{"formula": "Ga2AlTe3", "sg": "C2/m", "case": "neutral Xe interstitial defect (Xe(i)), 36 atoms per supercell, pure elements as reference", "xc": "rVV10", "defect formation energy [eV]": 3.36}